Computed values

formula & system & functional & remark & result \\
\hline
amorphous ternary oxide containing indium and zinc in a mole ratio of 1 to 1 & H atom (neighbours In at 1.83 Å (which has 4 O), In at 2.13 Å (5 O); nearest O at 2.83 and 2.86 Å) at an O vacancy holding one H (charge 0; as H on metal; the missing O was bonded to 3 In; nearest metals In at 2.0 Å, In at 2.3 Å, Zn at 2.8 Å, In at 2.8 Å and Zn at 3.2 Å) & HSE06 on r2SCAN geometries & a learned potential made the glass; it may ionize in a larger cell; this form is never the stable one in HSE06 & site-projected s spin magnetisation (PAW sphere) 0.008 electrons \\
amorphous ternary oxide containing gallium and zinc in a mole ratio of 1 to 5 & Zn atom (neighbours O at 1.94, 1.95 and 1.97 Å; H at 1.79 Å; nearest metal Zn at 3.04 Å; 1.79 Å from the defect) at an O vacancy holding one H (charge 0; as H on metal; the missing O was bonded to 1 Ga and 3 Zn; nearest metals Zn at 1.6 Å, Ga at 1.9 Å, Zn at 2.3 Å, Zn at 2.3 Å and Ga at 3.2 Å) & HSE06 on r2SCAN geometries & a learned potential made the glass; it may ionize in a larger cell; this form is never the stable one in HSE06 & site-projected s spin magnetisation (PAW sphere) 0.008 electrons; α minus β p-electron population in the atom's PAW sphere 0.014 electrons; d contribution to the atomic spin moment inside the PAW sphere 0.008 electrons \\
amorphous InGaZnO_x (In/Ga/Zn molar ratio 5/1/3) & In atom (neighbours O at 2.06, 2.11, 2.20, 2.28 and 2.60 Å; nearest metal In at 3.23 Å; 2.1 Å from the defect) at an O vacancy holding one H (charge 0; as H on metal; the missing O was bonded to 2 In and 2 Zn; nearest metals Zn at 2.0 Å, In at 2.1 Å, In at 2.1 Å, Zn at 3.2 Å and Zn at 3.5 Å) & HSE06 on r2SCAN geometries & a learned potential made the glass; it may ionize in a larger cell; this form is never the stable one in HSE06 & site-projected s spin magnetisation (PAW sphere) 0.043 electrons; α minus β p-electron population in the atom's PAW sphere 0.026 electrons; d contribution to the atomic spin moment inside the PAW sphere 0.007 electrons \\
amorphous ternary oxide containing gallium and zinc in a mole ratio of 5 to 1 & Ga atom (neighbours O at 1.84, 1.89, 1.92, 2.06 and 2.09 Å; nearest metal Ga at 2.88 Å; 2.98 Å from the defect) at an O vacancy (charge +1; the missing O was bonded to 4 Ga; nearest metals Ga at 1.8 Å, Ga at 2.0 Å, Ga at 2.2 Å, Ga at 2.4 Å and Ga at 3.0 Å) & LAK on r2SCAN geometries & a learned potential made the glass; this form is never the stable one in HSE06 & site-projected s spin magnetisation (PAW sphere) 0.006 electrons; α minus β p-electron population in the atom's PAW sphere 0.005 electrons; d contribution to the atomic spin moment inside the PAW sphere 0.001 electrons \\
amorphous ternary oxide containing gallium and zinc in a mole ratio of 1 to 2 & Ga atom (neighbours O at 1.86, 1.88, 1.88 and 1.92 Å; nearest metal Zn at 2.80 Å; 4.9 Å from the defect) at an O vacancy holding one H (charge 0; as H on metal; the missing O was bonded to 3 Ga; nearest metals Ga at 1.7 Å, Ga at 1.9 Å, Ga at 2.3 Å, Zn at 3.4 Å and Zn at 3.7 Å) & LAK on r2SCAN geometries & a learned potential made the glass; it may ionize in a larger cell; this form is never the stable one in HSE06 & site-projected s spin magnetisation (PAW sphere) 0.009 electrons; α minus β p-electron population in the atom's PAW sphere 0.005 electrons; d contribution to the atomic spin moment inside the PAW sphere 0.001 electrons \\
Ga$_2$O$_3$ in the amorphous state & H atom (neighbours Ga at 1.67 Å (which has 3 O), Ga at 1.97 Å (4 O); nearest O at 2.50 and 2.51 Å) at an O vacancy holding one H (charge 0; as H on metal; the missing O was bonded to 3 Ga; nearest metals Ga at 1.5 Å, Ga at 1.7 Å, Ga at 2.7 Å, Ga at 2.8 Å and Ga at 3.4 Å) & LAK on r2SCAN geometries & a learned potential made the glass; this form is never the stable one in HSE06 & site-projected s spin magnetisation (PAW sphere) 0.038 electrons \\
amorphous InGaZnO_x (In/Ga/Zn molar ratio 1/3/6) & O atom (neighbours Ga at 1.86 Å (which has 4 O), Ga at 1.87 Å (3 O), Zn at 1.96 Å (5 O); 3.31 Å from the defect) at an O vacancy holding one H (charge 0; as H on metal; the missing O was bonded to 1 In, 1 Ga and 1 Zn; nearest metals Ga at 2.1 Å, Zn at 2.2 Å, In at 2.2 Å, Zn at 3.3 Å and Zn at 3.5 Å) & HSE06 on r2SCAN geometries & a learned potential made the glass; it may ionize in a larger cell; this form is never the stable one in HSE06 & site-projected s spin magnetisation (PAW sphere) 0.009 electrons; α minus β p-electron population in the atom's PAW sphere 0.039 electrons \\
amorphous ternary oxide containing indium and zinc in a mole ratio of 5 to 1 & In atom (neighbours O at 2.04, 2.08, 2.08 and 2.18 Å; H at 2.43 Å; nearest metal In at 2.99 Å; 2.21 Å from the defect) at an O vacancy holding one H (charge 0; as H on metal; the missing O was bonded to 3 In; nearest metals In at 2.1 Å, In at 2.1 Å, In at 2.2 Å, In at 3.1 Å and Zn at 3.5 Å) & LAK on r2SCAN geometries & a learned potential made the glass; the structure isn't a minimum in HSE06; it may ionize in a larger cell; this form is never the stable one in HSE06 & site-projected s spin magnetisation (PAW sphere) 0.023 electrons; α minus β p-electron population in the atom's PAW sphere 0.029 electrons; d contribution to the atomic spin moment inside the PAW sphere 0.014 electrons \\